DFT results

Ge7Si (Amm2), +2.25% shear strain between [001] and [100] by PET-OMAD-S (machine-learned potential) => strain energy per atom 1.830 meV per atom, τ_shear 1.162 GPa
InP (P-6m2) by GGA-PBE => heat of formation 0.17 eV atom⁻¹ [measured: InP (F-43m): formation enthalpy = -88.7 kJ/mol (298 K)]
MnFe3 (R-3m) by GGA-PBEsol => net magnetic moment μ 1.77 μ_B/atom
In4P2BiSb (Cm) by r²SCAN => mean atomic volume 31.0 Å3/atom
ordered AlP0.4As0.6 (Imm2) by PET-MAD-S 1.6 (machine-learned potential) => heat of formation -0.66 eV atom⁻¹
MoS2, nanosheet, biaxial strain ε_∥ = -1.6% by r²SCAN => strain energy per atom 9.060 meV per atom, avg. in-plane σ_2D (tension > 0) -2.998 N/m
FePS4, nanosheet by DFT-LDA => EA 5.16 eV
Fe2LuSi2 (I4/mmm) by WC+SOC => density of states N(E) averaged over approximately E_F ± 0.2 eV 0.902 states/eV per atom
HfZr2C2N (P3m1) by GGA-PBEsol => a-axis lattice constant 3.264 Å, c lattice constant 7.996 Å, crystallographic density D_x 8.979 g/cm^3, mean distance to the closest neighbouring atom 2.284 Å
HfTaCo6Al4 (Pmm2) by PET-OMat-S (machine-learned potential) => bulk modulus K 166 GPa
Y3Ga2AlN6 (Cm) by SevenNet-l3i5+D3(BJ) (machine-learned potential) => bulk modulus K 133 GPa
Ga5Al3As4Sb4 (Cm), +1% uniaxial strain along [100] by SevenNet-l3i5 (machine-learned potential) => strain energy per atom 0.564 meV per atom, uniaxial stress (tension positive) 0.677 GPa
Re3SnC (Pm-3m) by PET-OMat-S (machine-learned potential) (remark: without LO-TO splitting) => top zone-centre optical mode 575 1/cm
La3TiAl2O9 (Cmmm), -0.8% biaxial strain in the (001) plane by SevenNet-0 (machine-learned potential) => mean atomic volume 11.4 Å3/atom
MgCdSn2O6 (R3) by WC => calculated minimum vertical band gap 1.818 eV
Ca2Y2CAs2 (P-6m2) by PET-MAD-S 1.6 (machine-learned potential) => heat of formation -0.82 eV atom⁻¹
purple plague (AuAl2) (Fm-3m) by optB88-vdW (remark: without LO-TO splitting) => top zone-centre optical mode 246 1/cm
Hf2Ti3VN6 (Cm), uniaxial [001] strain of +1% by GGA-PBE => calculated energy band gap 0.00 eV
HfZr2TiSe8 (P2/m), +0.5% biaxial strain in the (100) plane by GFN1-xTB (tight binding) => density of states N(E) averaged over approximately E_F ± 0.4 eV 0.773 states/eV per atom
ZrMoN2 (P-6m2) by PET-OMat-S (machine-learned potential) => C44 83.93 GPa, ν_VRH 0.339, polycrystalline longitudinal elastic wave velocity v_l 7.011 km/s, shear sound speed (polycrystalline) 3.457 km/s, Debye temperature (elastic) 493.1 K
Sb2O5 (P21/c), at a pressure of 10 GPa by HSE06@PBE => calculated energy band gap 2.34 eV [measured: Sb2O5 (phase not stated): band gap = 3.0 eV (anodic passive film on the metal)]
NaLiTaNbO6 (R3), -0.75% biaxial strain in the (0001) plane by GGA-PBEsol => calculated minimum vertical band gap 3.175 eV
ordered Sn0.5Ge0.5O2 (P2/c), under biaxial strain of -1.2% in the (100) plane by rigid-ion Morse (force field) => strain energy per atom 3.982 meV per atom, avg. in-plane stress (+ = tension) -5.140 GPa
SnSSe, nanosheet by MS2 (remark: doubtful) => ionisation energy 6.60 eV